Computed values

LDA predicts that LiNi$_{2}$Si in Fm$\bar{3}$m, No. 225 has a ρ$_{calc}$ of 6.37 g/cm³ and a DOS at the Fermi level of 0.52 per eV per atom.
r2SCAN predicts that LaRuPH in P4/nmm has a ρ$_{calc}$ of 6.87 g/cm³, an atomisation energy per atom of 5.08 eV atom⁻¹ and a DOS at the Fermi level of 0.44 per eV per atom.
PBE gives GdFeF$_{6}$ in Fm$\bar{3}$m, No. 225 a ρ$_{calc}$ of 3.70 g/cm³, a decomposition energy ΔE$_{d}$ (compound minus competing phases) of 24 meV per atom and an atomisation energy per atom of 5.04 eV atom⁻¹.
PBE predicts that YSc$_{3}$Rh in Pbcm, No. 57 has a ρ$_{calc}$ of 4.54 g/cm³, a decomposition energy ΔE$_{d}$ (compound minus competing phases) of 29 meV per atom, an atomisation energy per atom of 4.85 eV atom⁻¹ and a DOS at the Fermi level of 1.34 per eV per atom.
r2SCAN gives BaCaZr$_{2}$O$_{6}$ in Cmcm, No. 63 a ρ$_{calc}$ of 5.41 g/cm³, a decomposition energy ΔE$_{d}$ (compound minus competing phases) of 49 meV per atom and an atomisation energy per atom of 6.80 eV atom⁻¹.
r2SCAN+U gives Zn4Cr3O13 in P-43m a ρ$_{calc}$ of 1.99 g/cm³ and a decomposition energy ΔE$_{d}$ (compound minus competing phases) of 94 meV per atom.
r2SCAN gives Cr$_{3}$Te$_{4}$ in C2/m, No. 12 a ρ$_{calc}$ of 6.31 g/cm³, a decomposition energy ΔE$_{d}$ (compound minus competing phases) of -14 meV per atom, an atomisation energy per atom of 3.25 eV atom⁻¹ and a DOS at the Fermi level of 0.32 per eV per atom.
PBE gives Mg$_{4}$Ti$_{4}$B$_{6}$O$_{5}$ in R$\bar{3}$m, No. 166 a ρ$_{calc}$ of 4.14 g/cm³, a decomposition energy ΔE$_{d}$ (compound minus competing phases) of 13 meV per atom, an atomisation energy per atom of 6.11 eV atom⁻¹ and a DOS at the Fermi level of 0.11 per eV per atom.
r2SCAN+U predicts that CaCoO$_{2}$ in I$\bar{4}$2d, No. 122 has a ρ$_{calc}$ of 4.22 g/cm³ and a decomposition energy ΔE$_{d}$ (compound minus competing phases) of 118 meV per atom.
r2SCAN+rVV10 gives LiAuCl$_{2}$ in Ibam, No. 72 a ρ$_{calc}$ of 5.26 g/cm³, a decomposition energy ΔE$_{d}$ (compound minus competing phases) of 56 meV per atom and an atomisation energy per atom of 3.19 eV atom⁻¹.
r2SCAN gives LuHf2TaO8 in P2 a ρ$_{calc}$ of 9.44 g/cm³ and an atomisation energy per atom of 7.61 eV atom⁻¹.
r2SCAN predicts that GdThGe$_{4}$ in P6/mmm, No. 191 has a ρ$_{calc}$ of 8.45 g/cm³, a decomposition energy ΔE$_{d}$ (compound minus competing phases) of 142 meV per atom, an atomisation energy per atom of 4.77 eV atom⁻¹ and a DOS at the Fermi level of 0.52 per eV per atom.